Calculated properties

Q: What does DFT-r2SCAN give for Ca4ZrTi3Si4O20 (P-1)?
A: The Zr 4d orbital occupancy per atom is 1.7, the centre of gravity of the occupied Zr 4d states with respect to the top of the valence band is -3.08 eV, the Ti 3d orbital occupancy per atom is 1.9, the centre of gravity of the occupied Ti 3d states with respect to the top of the valence band is -2.96 eV, the Si 3p orbital occupancy per atom is 0.9 and the centre of gravity of the occupied Si 3p states with respect to the top of the valence band is -3.98 eV.

Q: What does DFT-r2SCAN give for ordered CaMg0.5Zn1.5Si2 (P-4m2)?
A: The Zn 3d orbital occupancy per atom is 9.9, the mean energy of the filled zinc 3d states measured from the Fermi level is -8.00 eV, the Si 3p orbital occupancy per atom is 3.9 and the mean energy of the filled silicon 3p states measured from the Fermi level is -3.06 eV.

Q: What does r2SCAN+rVV10 give for BaSrZnTe3 (Pnma)?
A: The Ba 5p orbital occupancy per atom is 6.0, the centre of gravity of the occupied Ba 5p states with respect to the top of the valence band is -13.13 eV, the Zn 3d orbital occupancy per atom is 10, the centre of gravity of the occupied Zn 3d states with respect to the top of the valence band is -6.79 eV, the Te 5s orbital occupancy per atom is 1.9 and the centre of gravity of the occupied Te 5s states with respect to the top of the valence band is -10.25 eV.

Task: estimate the DFT-r2SCAN result for Co2Ge3 (C2/c).
Answer: Co 3d orbital occupancy per atom 8.0, mean energy of the filled cobalt 3d states measured from the Fermi level -2.18 eV, Ge 4s orbital occupancy per atom 1.5, mean energy of the filled germanium 4s states measured from the Fermi level -8.83 eV, Ge 4p orbital occupancy per atom 2.6 and mean energy of the filled germanium 4p states measured from the Fermi level -3.88 eV